## Heusler Co2MnSb
r2SCAN meta-GGA results
bulk modulus B0: 182 GPa